Simulation summary

Neutral V_Ti in orthorhombic TiRuSi (Ima2) was studied in r²SCAN with the RPA's correction, where its Ti vacancy formation energy with RPA correction equals 3.32 eV.